Within r2SCAN meta-GGA, MgPb3S4 (No. 123) ((001) in-plane biaxial strain of +3%, no out-of-plane cell relaxation) is found to have an electron effective mass of 0.19 m₀.
scandium oxyfluoride (No. 59) was studied in MVS (remark: doubtful), where its electron effective mass equals 1.83 m₀.
As2S2Se (R3m) (-1% biaxial strain in the (0001) plane) was studied in rev-vdW-DF2, where its electron effective mass equals 0.19 m₀.
Within r²SCAN+D3(BJ), Pd3Sb2S8 (No. 164) is found to have an electron effective mass of 0.41 m₀.
Within MS-PBEl, magnesium orthovanadate (No. 64) (remark: doubtful) is found to have an electron effective mass of 4.95 m₀.
CAsF5N2OTe2 (No. 14) was studied in r²SCAN+D3(BJ), where its electron effective mass equals 2.50 m₀.
Within r2SCAN meta-GGA, silica (No. 1) is found to have an electron effective mass of 0.58 m₀. Measurements on SiO2 (amorphous) find an electron mass of 0.5 m_e (film, tunnelling effective mass, thermally grown thin oxide, Fowler-Nordheim tunnelling).
Within DFT-LDA, C6H14P4O4Te2 (P-1) (+2.4% biaxial strain in the (001) plane) is found to have an electron effective mass of 0.98 m₀.